Calculated properties

[rSCAN] Li3H3ICl2Br3 (space group Cm) (remark: doubtful): hole conductivity effective mass (directional harmonic mean) = 0.986 m₀
[vdW-DF2] CdPbTe2 (space group R3m): hole conductivity effective mass (directional harmonic mean) = 0.653 m₀